Relaxed structures from a DFT study of a Ge dangling bond (backed by two Ge and one O) near the interface of GeO2 on Ge(001)

They can include metastable forms and reference structures, such as a clean host or a free molecule. Learned potentials proposed many of the starting structures, and made any amorphous part.

A reaction's end (Ge124H8NO63, net moment 1 μB), relaxed in r2SCAN:
196
Lattice="11.3532 0 0 0 11.3532 0 0.4811 -0.3806 28.5721" pbc="T T T"
O 5.021 4.814 0.104
H 4.353 9.272 0.053
O 5.79 0.572 0.583
O 3.162 2.83 0.815
O 8.578 8.231 0.788
H 11.143 5.435 1.018
Ge 7.215 1.371 1.306
Ge 2.035 7.435 1.286
Ge 9.764 9.471 1.318
Ge 1.968 1.651 1.425
Ge 4.284 4.025 1.509
Ge 10.183 4.362 1.524
Ge 3.866 9.166 1.48
Ge 7.455 7.111 1.658
Ge 8.606 11.193 2.645
Ge 0.182 2.752 2.744
Ge 2.95 5.635 2.743
Ge 0.198 8.395 2.656
Ge 3.052 11.18 2.691
Ge 5.918 2.789 2.827
Ge 5.737 8.357 2.852
Ge 8.745 5.595 3.023
Ge 4.487 1.257 4.149
Ge 10.074 1.269 4.081
Ge 1.525 9.884 4.141
Ge 1.552 4.199 4.183
Ge 7.188 9.864 4.163
Ge 7.259 4.172 4.312
Ge 4.399 6.912 4.273
Ge 10.218 7.047 4.264
Ge 3.021 2.729 5.523
Ge 8.71 2.696 5.594
Ge 2.964 8.43 5.573
Ge 8.677 8.463 5.562
Ge 0.116 11.262 5.582
Ge 0.204 5.585 5.677
Ge 5.815 5.551 5.708
Ge 5.854 11.26 5.65
Ge 1.574 1.338 6.963
Ge 7.287 1.316 7.048
Ge 10.1 4.148 7.024
Ge 7.272 7.035 7.007
Ge 4.405 9.828 7.011
Ge 10.066 9.857 7.032
Ge 4.391 4.109 7.056
Ge 1.607 7.011 7.062
Ge 2.99 -0.082 8.392
Ge 0.177 2.74 8.426
Ge 5.847 2.723 8.446
Ge 8.673 5.597 8.408
Ge 0.144 8.421 8.428
Ge 5.843 8.428 8.439
Ge 8.675 -0.094 8.486
Ge 3.009 5.575 8.473
Ge 4.414 1.309 9.845
Ge 7.251 4.192 9.822
Ge 1.591 9.84 9.808
Ge 10.12 1.332 9.869
Ge 1.57 4.152 9.874
Ge 4.447 7.001 9.876
Ge 10.073 7.009 9.854
Ge 7.24 9.84 9.898
Ge 0.201 -0.12 11.242
Ge 8.678 2.797 11.222
Ge 3.012 8.451 11.25
Ge 5.792 -0.106 11.3
Ge 3.022 2.738 11.271
Ge 5.849 5.57 11.288
Ge 11.49 5.588 11.257
Ge 8.664 8.42 11.312
Ge 7.228 1.403 12.61
Ge 1.583 7.016 12.627
Ge 1.636 1.261 12.665
Ge 4.408 4.174 12.715
Ge 10.062 4.196 12.687
Ge 7.233 6.988 12.731
Ge 10.153 9.844 12.684
Ge 4.368 9.853 12.768
Ge 8.72 0.024 13.943
Ge 11.574 2.737 13.943
Ge 5.801 2.72 14.123
Ge 2.969 5.629 14.081
Ge 5.776 8.397 14.143
Ge 11.58 8.394 14.108
Ge 8.659 5.603 14.169
Ge 2.971 -0.09 14.274
Ge 7.326 9.908 15.278
Ge 1.615 4.097 15.419
Ge 7.203 4.141 15.534
Ge 4.272 7.037 15.618
Ge 10.187 6.975 15.55
Ge 4.487 1.287 15.674
Ge 10.432 1.455 15.662
Ge 1.544 9.778 15.713
Ge 9.089 8.892 16.567
H 11.57 1.864 16.703
Ge 10.828 10.636 16.746
Ge 8.912 2.948 16.788
Ge 11.344 5.217 16.841
Ge 6.058 -0.179 16.876
Ge 5.608 5.445 16.874
Ge 3.264 3.038 16.963
O 9.823 4.395 17.237
Ge 2.993 8.47 17.271
O 4.413 4.288 17.528
H 6.952 0.683 17.765
O 6.372 6.417 18.159
O 8.366 8.813 18.198
O 8.5 2.183 18.341
O 10.704 0.026 18.367
O 2.49 2.442 18.447
Ge 4.787 9.732 18.363
N 0.799 5.162 18.46
H 1.621 5.753 18.532
O 2.168 7.621 18.675
H 11.484 5.444 19.169
O 4.012 11.07 19.227
O 10.726 7.623 19.334
O 6.809 3.936 19.587
O 5.558 8.735 19.625
Ge 6.374 7.189 19.733
Ge 9.183 8.416 19.691
Ge 8.302 3.025 19.846
Ge 0.988 8.132 19.882
O 1.094 9.87 19.921
Ge 10.981 10.831 19.989
Ge 2.612 2.911 20.129
O 9.755 3.933 20.175
O 3.891 4.09 20.281
O 7.986 7.399 20.437
O 9.633 9.858 20.586
Ge 5.535 4.388 20.726
Ge 4.014 0.178 20.898
O 1.246 3.661 20.887
O 5.625 6.123 20.92
O 11.306 0.862 20.966
O 2.871 1.465 21.073
O 8.073 1.907 21.167
O 5.636 0.678 21.328
Ge 10.965 3.861 21.436
O 1.272 7.568 21.509
O 3.559 10.152 21.852
Ge 6.599 1.896 22.114
O 10.86 5.457 22.089
O 5.915 3.511 22.195
O 5.726 8.374 22.588
Ge 11.158 1.126 22.696
O 10.565 2.769 22.736
Ge 0.43 6.73 22.809
Ge 4.454 9.458 23.17
O 10.04 -0.049 23.277
O 3.426 2.802 23.58
O 10.46 7.574 23.64
O 1.258 0.986 23.661
O 7.012 1.495 23.745
O 7.726 6.397 23.732
Ge 6.135 7.147 23.797
O 1.708 6.238 23.904
H 3.939 3.519 23.974
O 4.687 6.115 23.976
O 3.246 8.602 24.098
O 5.032 10.806 24.128
Ge 2.112 2.218 24.563
Ge 9.258 6.724 24.628
Ge 3.199 6.918 24.556
Ge 6.56 0.079 24.651
O 7.914 10.321 24.661
Ge 9.512 -0.309 24.931
O 1.034 3.55 24.886
O 10.082 5.251 25.104
O 6.034 8.219 25.193
O 10.478 9.757 25.581
H 9.493 0.947 25.777
O 2.82 1.481 25.982
Ge 11.268 4.302 25.979
O 8.745 7.618 26.058
O 6.4 0.674 26.29
O 3.1 6.703 26.291
Ge 7.101 8.014 26.548
O 1.711 10.164 26.48
O 10.395 3.001 26.782
O 0.457 7.71 26.923
Ge 11.537 9.429 26.901
Ge 2.658 0.141 27.069
O 0.881 5.089 27.219
O 6.391 6.612 27.303
Ge 1.749 6.618 27.433
O 6.919 9.461 27.515
O 4.194 10.762 27.483
O 8.133 4.362 27.638
Ge 5.934 10.935 27.561
Ge 9.366 3.229 28.199
Ge 6.96 5.406 28.442
O 10.828 9.916 28.43
O 1.775 0.669 28.484
O 8.604 1.659 28.505

A reaction's end (Ge124H8NO63, net moment 1 μB), relaxed in r2SCAN:
196
Lattice="11.3532 0 0 0 11.3532 0 0.4811 -0.3806 28.5721" pbc="T T T"
H 4.275 9.343 0.04
O 4.975 4.881 0.131
O 10.712 10.189 0.064
O 5.762 0.522 0.526
O 3.15 2.846 0.827
O 8.614 8.256 0.768
H 11.116 5.418 0.973
Ge 7.16 1.334 1.29
Ge 1.979 7.456 1.256
Ge 1.957 1.668 1.439
Ge 9.798 9.459 1.392
Ge 4.259 4.053 1.523
Ge 10.156 4.368 1.526
Ge 3.82 9.192 1.474
Ge 7.454 7.149 1.612
Ge 8.58 11.2 2.646
Ge 2.909 5.662 2.734
Ge 0.181 8.373 2.727
Ge 3.021 11.195 2.71
Ge 0.162 2.77 2.753
Ge 5.891 2.786 2.814
Ge 5.72 8.381 2.818
Ge 8.719 5.624 3.008
Ge 10.045 1.287 4.08
Ge 4.461 1.273 4.16
Ge 1.528 4.223 4.194
Ge 1.505 9.897 4.165
Ge 7.162 9.876 4.165
Ge 7.237 4.186 4.29
Ge 4.376 6.941 4.25
Ge 10.185 7.038 4.304
Ge 3 2.754 5.533
Ge 11.44 -0.069 5.588
Ge 8.687 2.721 5.59
Ge 2.954 8.451 5.579
Ge 8.65 8.483 5.576
Ge 5.833 -0.075 5.658
Ge 0.181 5.591 5.709
Ge 5.79 5.571 5.686
Ge 7.261 1.349 7.05
Ge 1.541 1.368 6.968
Ge 10.072 4.159 7.04
Ge 7.236 7.056 7.006
Ge 4.377 9.854 7.021
Ge 10.039 9.885 7.045
Ge 4.375 4.142 7.059
Ge 1.589 7.044 7.071
Ge 2.955 -0.05 8.397
Ge 0.155 2.765 8.447
Ge 8.643 5.621 8.405
Ge 5.81 8.453 8.443
Ge 11.481 8.458 8.445
Ge 8.654 -0.05 8.492
Ge 5.828 2.758 8.459
Ge 2.991 5.607 8.478
Ge 4.37 1.348 9.842
Ge 7.235 4.232 9.841
Ge 10.055 7.023 9.845
Ge 1.554 9.896 9.842
Ge 10.087 1.379 9.895
Ge 1.555 4.189 9.884
Ge 4.415 7.033 9.892
Ge 7.208 9.879 9.879
Ge 5.761 -0.056 11.275
Ge 11.52 -0.054 11.289
Ge 2.993 2.775 11.293
Ge 8.678 2.868 11.262
Ge 5.823 5.602 11.304
Ge 11.476 5.619 11.272
Ge 8.639 8.443 11.262
Ge 2.978 8.494 11.267
Ge 7.173 1.471 12.577
Ge 1.587 1.354 12.728
Ge 4.392 4.198 12.742
Ge 7.235 7.031 12.704
Ge 1.526 7.07 12.658
Ge 10.072 9.866 12.658
Ge 10.097 4.24 12.763
Ge 4.36 9.898 12.751
Ge 8.613 0.048 13.868
Ge 11.555 2.787 14.141
Ge 2.957 5.685 14.077
Ge 5.798 8.443 14.105
Ge 11.477 8.449 14.123
Ge 2.945 -0.054 14.232
Ge 5.804 2.762 14.17
Ge 8.656 5.669 14.164
Ge 7.263 9.988 15.285
Ge 10.055 1.294 15.382
Ge 1.637 4.247 15.552
Ge 7.229 4.231 15.553
Ge 4.3 7.11 15.553
Ge 1.503 9.835 15.644
Ge 4.451 1.301 15.654
Ge 9.651 6.87 16.093
Ge 9.109 9.21 16.627
Ge 8.911 2.906 16.757
Ge 10.957 10.875 16.788
Ge 5.925 -0.2 16.922
Ge 3.315 3.086 16.943
Ge 5.611 5.537 16.876
Ge 11.304 5.315 16.975
H 8.575 6.348 17.104
Ge 2.882 8.427 17.12
O 10.25 3.917 17.293
O 4.52 4.272 17.503
H 6.777 0.664 17.848
O 1.935 7.226 18.041
O 6.255 6.508 18.227
O 8.207 9.27 18.191
O 8.445 2.143 18.298
O 2.507 2.547 18.438
Ge 4.547 9.725 18.366
O 11.098 0.124 18.465
N 0.334 5.561 18.847
O 10.307 7.651 18.927
H 1.084 4.939 19.135
O 3.809 11.085 19.248
H 10.843 5.196 19.299
Ge 0.692 7.459 19.374
O 1.117 9.223 19.421
O 6.866 3.998 19.567
Ge 9.033 8.641 19.601
O 5.295 8.761 19.668
Ge 8.29 2.977 19.813
Ge 6.247 7.302 19.79
Ge 11.374 10.484 19.893
Ge 2.736 2.951 20.122
O 9.773 3.825 20.22
O 3.901 4.247 20.214
O 7.842 7.683 20.427
O 9.833 9.886 20.535
O 1.224 3.62 20.677
Ge 5.566 4.428 20.69
Ge 4.012 0.163 20.916
O 5.692 6.143 21.002
O 0.771 0.156 21.076
O 8.031 1.859 21.115
O 0.885 7.187 21.143
O 3.143 1.645 21.175
O 5.686 0.525 21.299
Ge 11.01 3.567 21.453
O 3.477 10.21 21.92
Ge 6.555 1.841 22.052
O 5.845 3.441 22.1
O 10.691 2.172 22.422
O 10.872 4.984 22.424
O 5.641 8.382 22.526
Ge 11.678 6.515 22.648
Ge 11.611 0.695 22.652
Ge 4.419 9.478 23.189
O 10.602 10.843 23.382
O 10.374 7.393 23.483
O 7.635 6.319 23.623
O 1.636 0.982 23.67
O 6.947 1.54 23.706
O 3.432 3.111 23.697
O 1.686 6.252 23.725
Ge 6.07 7.117 23.692
O 4.618 6.103 23.896
H 3.937 3.803 24.141
O 3.217 8.617 24.119
O 5.064 10.795 24.14
O 8.011 10.379 24.397
Ge 9.169 6.622 24.522
Ge 3.129 6.909 24.47
Ge 6.621 0.072 24.582
Ge 2.178 2.342 24.621
Ge 9.601 -0.294 24.81
O 0.848 3.461 24.82
O 9.886 5.153 25.145
O 6.021 8.194 25.093
H 9.532 1.147 25.272
O 8.709 7.603 25.909
Ge 11.161 4.272 25.955
O 2.863 1.683 26.09
O 10.14 9.974 26.061
O 6.528 0.601 26.248
O 3.033 6.603 26.193
O 1.581 10.415 26.325
Ge 7.078 7.969 26.451
O 0.525 7.835 26.711
O 10.37 2.964 26.822
Ge 11.552 9.535 26.945
Ge 2.661 0.235 27.033
O 0.759 5.153 27.142
O 6.395 6.551 27.199
Ge 1.682 6.655 27.34
O 4.185 10.771 27.338
O 6.86 9.386 27.452
Ge 5.931 10.894 27.491
O 8.074 4.292 27.668
Ge 9.331 3.19 28.226
Ge 6.941 5.415 28.416
O 1.806 0.659 28.497
O 8.599 1.608 28.522

A reaction's end (Ge124H8NO63, net moment 1 μB), relaxed in r2SCAN:
196
Lattice="11.3532 0 0 0 11.3532 0 0.4811 -0.3806 28.5721" pbc="T T T"
H 4.29 9.329 0.031
O 4.979 4.903 0.134
O 10.753 10.175 0.08
O 5.77 0.524 0.53
O 3.164 2.853 0.821
O 8.63 8.262 0.767
H 11.121 5.421 0.963
Ge 7.171 1.333 1.291
Ge 1.986 7.459 1.257
Ge 1.969 1.674 1.428
Ge 9.816 9.459 1.4
Ge 4.27 4.061 1.521
Ge 10.166 4.371 1.526
Ge 3.831 9.192 1.466
Ge 7.469 7.155 1.612
Ge 8.593 11.203 2.646
Ge 0.176 2.774 2.747
Ge 2.919 5.665 2.735
Ge 0.195 8.374 2.736
Ge 3.033 11.199 2.699
Ge 5.903 2.792 2.809
Ge 5.731 8.385 2.814
Ge 8.732 5.63 3.008
Ge 10.061 1.292 4.076
Ge 4.474 1.277 4.151
Ge 1.539 4.225 4.191
Ge 4.391 6.945 4.248
Ge 1.523 9.903 4.162
Ge 7.176 9.877 4.162
Ge 7.249 4.19 4.287
Ge 10.199 7.038 4.307
Ge 3.013 2.757 5.526
Ge 0.104 -0.064 5.584
Ge 8.703 2.727 5.585
Ge 2.972 8.459 5.576
Ge 8.662 8.484 5.574
Ge 5.847 -0.069 5.65
Ge 0.194 5.592 5.709
Ge 5.804 5.576 5.684
Ge 1.56 1.37 6.965
Ge 7.278 1.353 7.042
Ge 10.082 4.165 7.042
Ge 7.251 7.059 7.006
Ge 4.396 9.861 7.019
Ge 10.054 9.889 7.037
Ge 4.385 4.146 7.051
Ge 1.605 7.049 7.062
Ge 2.979 -0.043 8.397
Ge 0.167 2.766 8.437
Ge 5.844 2.766 8.444
Ge 8.658 5.633 8.412
Ge 0.144 8.464 8.432
Ge 5.83 8.459 8.443
Ge 8.667 -0.05 8.485
Ge 3.005 5.614 8.472
Ge 4.406 1.355 9.84
Ge 7.238 4.238 9.836
Ge 10.073 7.045 9.847
Ge 1.572 9.898 9.827
Ge 10.104 1.375 9.883
Ge 1.562 4.194 9.867
Ge 4.431 7.043 9.885
Ge 7.229 9.883 9.886
Ge 8.677 2.855 11.237
Ge 5.792 -0.053 11.291
Ge 11.535 -0.056 11.273
Ge 3.013 2.787 11.263
Ge 5.834 5.616 11.305
Ge 11.485 5.624 11.258
Ge 2.994 8.499 11.255
Ge 8.667 8.47 11.286
Ge 7.223 1.461 12.61
Ge 1.56 7.061 12.63
Ge 1.621 1.352 12.683
Ge 4.382 4.215 12.727
Ge 10.072 4.242 12.718
Ge 7.252 7.047 12.708
Ge 4.366 9.909 12.748
Ge 10.116 9.895 12.691
Ge 8.709 0.099 13.962
Ge 11.587 2.822 14.028
Ge 5.793 2.77 14.126
Ge 2.961 5.696 14.091
Ge 11.537 8.438 14.097
Ge 5.813 8.469 14.096
Ge 2.954 -0.033 14.238
Ge 8.66 5.666 14.172
Ge 7.282 10.015 15.289
Ge 1.604 4.231 15.522
Ge 7.192 4.217 15.525
Ge 4.324 7.125 15.539
Ge 10.104 7.103 15.595
Ge 1.52 9.833 15.634
Ge 4.466 1.322 15.653
Ge 10.449 1.506 15.731
Ge 9.03 9.054 16.622
H 11.522 1.975 16.815
Ge 8.887 2.999 16.768
Ge 10.892 10.692 16.814
Ge 5.933 -0.188 16.924
Ge 3.298 3.097 16.931
Ge 11.261 5.383 16.911
Ge 5.608 5.535 16.859
Ge 2.904 8.422 17.107
O 9.817 4.419 17.285
O 4.474 4.313 17.497
H 6.792 0.663 17.857
O 1.967 7.21 18.022
O 6.327 6.481 18.188
O 8.188 9.103 18.206
O 8.483 2.197 18.306
O 2.488 2.551 18.425
Ge 4.568 9.714 18.357
O 11.045 -0.05 18.485
N 0.394 5.509 18.769
O 10.346 7.574 18.907
H 1.196 4.915 18.957
H 10.943 5.085 19.242
O 3.829 11.068 19.245
Ge 0.728 7.39 19.37
O 1.152 9.145 19.496
O 6.85 4.001 19.576
Ge 9.054 8.515 19.615
O 5.339 8.741 19.639
Ge 8.293 3.013 19.826
Ge 6.263 7.263 19.758
Ge 11.364 10.375 19.939
Ge 2.715 2.922 20.119
O 9.788 3.843 20.235
O 3.885 4.21 20.214
O 7.855 7.572 20.444
O 9.83 9.753 20.576
O 1.207 3.59 20.676
Ge 5.543 4.418 20.693
Ge 4.019 0.149 20.913
O 5.631 6.14 20.963
O 0.744 0.096 21.087
O 8.032 1.882 21.119
O 0.905 7.054 21.128
O 3.108 1.606 21.162
O 5.686 0.541 21.293
Ge 11.009 3.542 21.474
O 3.497 10.188 21.912
Ge 6.557 1.85 22.055
O 5.838 3.448 22.112
O 10.676 2.131 22.413
O 10.891 4.922 22.497
O 5.659 8.37 22.532
Ge 11.601 0.66 22.658
Ge 11.692 6.463 22.66
Ge 4.434 9.466 23.188
O 10.598 10.817 23.408
O 10.387 7.365 23.469
O 7.642 6.306 23.635
O 1.631 0.962 23.666
O 6.953 1.538 23.706
O 3.414 3.101 23.67
O 1.698 6.235 23.747
Ge 6.081 7.112 23.706
O 4.63 6.095 23.905
H 3.932 3.785 24.111
O 3.227 8.608 24.114
O 5.069 10.793 24.134
O 8.008 10.377 24.422
Ge 9.181 6.614 24.523
Ge 3.142 6.903 24.479
Ge 6.62 0.075 24.587
Ge 2.177 2.325 24.609
Ge 9.599 -0.295 24.833
O 0.843 3.437 24.824
O 6.027 8.195 25.1
O 9.889 5.155 25.177
H 9.531 1.152 25.277
O 8.727 7.623 25.893
Ge 11.173 4.265 25.961
O 2.884 1.669 26.069
O 10.142 9.995 26.1
O 6.52 0.612 26.25
O 3.05 6.615 26.205
O 1.594 10.406 26.326
Ge 7.099 7.98 26.449
O 0.528 7.831 26.708
O 10.382 2.96 26.832
Ge 2.671 0.232 27.027
Ge 11.564 9.532 26.954
O 0.784 5.145 27.137
O 6.425 6.557 27.195
Ge 1.69 6.657 27.342
O 4.193 10.768 27.347
O 6.879 9.397 27.451
Ge 5.939 10.898 27.494
O 8.076 4.283 27.676
Ge 9.339 3.187 28.232
Ge 6.955 5.421 28.417
O 1.813 0.676 28.483
O 8.612 1.602 28.523

A reaction's end (Ge124H8NO63, net moment 1 μB), relaxed in r2SCAN:
196
Lattice="11.3532 0 0 0 11.3532 0 0.4811 -0.3806 28.5721" pbc="T T T"
O 4.995 4.832 0.091
H 4.342 9.259 0.05
O 5.794 0.563 0.587
O 3.143 2.842 0.802
O 8.553 8.23 0.773
H 11.116 5.454 1.03
Ge 7.208 1.375 1.318
Ge 2.023 7.439 1.293
Ge 9.743 9.47 1.294
Ge 1.951 1.662 1.416
Ge 4.266 4.036 1.498
Ge 10.162 4.373 1.531
Ge 3.85 9.174 1.477
Ge 7.431 7.116 1.655
Ge 0.173 8.404 2.643
Ge 8.596 11.194 2.64
Ge 0.164 2.761 2.741
Ge 2.933 5.64 2.744
Ge 3.031 11.192 2.683
Ge 5.897 2.8 2.818
Ge 5.716 8.365 2.851
Ge 8.718 5.606 3.023
Ge 4.46 1.274 4.14
Ge 10.05 1.281 4.076
Ge 1.496 9.9 4.128
Ge 1.528 4.213 4.181
Ge 7.164 9.877 4.158
Ge 7.228 4.187 4.307
Ge 4.373 6.925 4.272
Ge 10.188 7.066 4.255
Ge 2.994 2.745 5.521
Ge 5.824 -0.075 5.639
Ge 8.68 2.71 5.585
Ge 2.931 8.447 5.562
Ge 8.649 8.48 5.557
Ge 11.442 11.277 5.575
Ge 0.172 5.605 5.666
Ge 5.787 5.565 5.705
Ge 7.249 1.339 7.039
Ge 1.536 1.361 6.955
Ge 10.066 4.169 7.012
Ge 7.238 7.057 6.998
Ge 4.365 9.852 6.998
Ge 10.034 9.877 7.028
Ge 4.362 4.127 7.053
Ge 1.568 7.036 7.051
Ge 2.945 -0.059 8.381
Ge 0.141 2.768 8.418
Ge 8.634 5.614 8.396
Ge 11.462 8.444 8.43
Ge 5.8 8.451 8.422
Ge 8.639 -0.066 8.472
Ge 5.811 2.74 8.451
Ge 2.969 5.599 8.453
Ge 4.351 1.334 9.838
Ge 7.214 4.222 9.822
Ge 10.031 7.021 9.843
Ge 1.544 9.878 9.813
Ge 10.071 1.371 9.856
Ge 1.539 4.181 9.863
Ge 4.391 7.032 9.852
Ge 7.191 9.874 9.87
Ge 11.504 -0.064 11.238
Ge 8.643 2.83 11.23
Ge 11.461 5.611 11.25
Ge 2.973 8.486 11.243
Ge 5.731 -0.081 11.274
Ge 2.971 2.769 11.281
Ge 5.776 5.593 11.262
Ge 8.612 8.443 11.27
Ge 7.131 1.45 12.569
Ge 1.544 7.052 12.618
Ge 10.078 9.88 12.634
Ge 1.586 1.304 12.689
Ge 4.376 4.191 12.728
Ge 10.069 4.207 12.699
Ge 7.154 7.028 12.673
Ge 4.326 9.882 12.765
Ge 8.578 0.028 13.854
Ge 11.524 2.732 14.055
Ge 2.918 5.648 14.078
Ge 8.603 5.644 14.06
Ge 5.731 8.416 14.144
Ge 11.529 8.463 14.066
Ge 5.742 2.729 14.161
Ge 2.971 -0.014 14.258
Ge 10.014 1.315 15.347
Ge 7.216 9.982 15.289
Ge 10.01 7.113 15.429
Ge 1.502 4.226 15.49
Ge 7.213 4.215 15.47
Ge 4.216 7.059 15.629
Ge 1.491 9.874 15.648
Ge 4.291 1.464 15.764
Ge 9.057 9.059 16.538
Ge 8.891 2.964 16.737
Ge 10.83 10.83 16.706
Ge 5.916 -0.069 16.832
Ge 5.66 5.487 16.839
Ge 11.176 5.489 16.813
Ge 3.125 3.373 17.188
Ge 2.916 8.569 17.209
O 9.994 4.246 17.262
O 4.747 4.102 17.498
H 6.851 0.711 17.756
H 2.332 5.942 18.062
O 6.473 6.424 18.123
O 8.349 8.84 18.164
O 10.812 0.201 18.345
O 8.501 2.164 18.278
Ge 4.748 9.758 18.333
N 2.447 5 18.429
O 2.609 2.303 18.539
O 1.998 7.652 18.522
H 1.57 4.787 18.9
H 3.154 5.065 19.163
O 3.996 11.046 19.287
O 10.661 7.572 19.357
O 6.933 3.958 19.618
O 5.471 8.686 19.572
Ge 6.36 7.186 19.693
Ge 9.15 8.442 19.657
Ge 8.375 2.965 19.813
Ge 0.921 8.118 19.838
O 1.065 9.852 19.879
Ge 10.998 10.875 19.931
O 9.845 3.841 20.133
Ge 2.685 2.726 20.234
O 4.019 3.862 20.391
O 7.939 7.466 20.44
O 9.624 9.917 20.489
O 1.291 3.668 20.714
Ge 5.65 4.335 20.754
O 5.571 6.079 20.83
Ge 4.056 0.087 20.965
O 11.354 0.853 20.974
O 8.132 1.827 21.121
O 2.846 1.317 21.221
O 5.656 0.677 21.346
Ge 11.039 3.826 21.4
O 1.288 7.54 21.448
O 3.616 10.046 21.89
Ge 6.688 1.85 22.116
O 10.921 5.414 22.058
O 6.076 3.497 22.234
O 5.761 8.288 22.599
Ge 11.188 1.091 22.702
O 10.678 2.762 22.73
Ge 0.47 6.704 22.771
Ge 4.515 9.381 23.216
O 10.024 -0.046 23.264
O 3.409 2.793 23.568
O 10.495 7.533 23.611
O 1.253 0.935 23.717
O 7.107 1.429 23.739
O 1.762 6.205 23.846
O 7.77 6.345 23.752
Ge 6.179 7.087 23.829
H 3.92 3.508 23.968
O 4.731 6.056 24.011
O 5.096 10.766 24.115
O 3.306 8.552 24.164
Ge 2.127 2.182 24.583
Ge 9.306 6.699 24.631
Ge 3.231 6.856 24.572
Ge 6.618 0.035 24.661
O 7.966 10.271 24.699
O 1.073 3.524 24.935
Ge 9.561 11.012 24.934
O 10.127 5.229 25.108
O 6.086 8.202 25.19
O 10.575 9.732 25.517
H 9.55 0.9 25.801
O 2.872 1.435 25.973
Ge 11.284 4.27 26.007
O 8.797 7.617 26.049
O 6.434 0.652 26.287
O 3.102 6.609 26.297
O 1.762 10.105 26.52
Ge 7.153 8.008 26.551
O 10.387 2.978 26.791
O 0.476 7.671 26.902
Ge 11.566 9.391 26.888
Ge 2.684 0.111 27.079
O 0.876 5.057 27.261
O 6.427 6.601 27.276
Ge 1.757 6.583 27.45
O 6.95 9.449 27.522
O 4.226 10.745 27.482
O 8.118 4.342 27.641
Ge 5.963 10.922 27.566
Ge 9.358 3.221 28.208
Ge 6.952 5.399 28.441
O 10.801 9.89 28.385
O 1.778 0.664 28.47
O 8.603 1.65 28.514
